EtOH adsorbed on hydroxylated α-Al2O3(0001), with 5.1 terminal OH and 5.1 bridging OH per nm², coverage 0.73 per nm², intact / r2SCAN+rVV10 (remark: a bond of the surface opens) / adsorption-induced deformation energy of the surface: 1.14 eV / E_def(adsorbate): 0.09 eV / interaction energy (E_int) of the distorted fragments, adsorbate and surface: -2.48 eV / nonlocal dispersion contribution to the adsorption energy: -0.33 eV
WF6 adsorbed on zb-ZnS(110) with one H2S per top-layer Zn, 1/3 dissociated into SH and H, intact molecule, surface coverage 0.82 nm^-2 / r2SCAN+rVV10 / adsorption-induced deformation energy of the surface: 0.00 eV / E_def(adsorbate): 0.01 eV / interaction energy (E_int) of the distorted fragments, adsorbate and surface: -0.38 eV / nonlocal dispersion contribution to the adsorption energy: -0.23 eV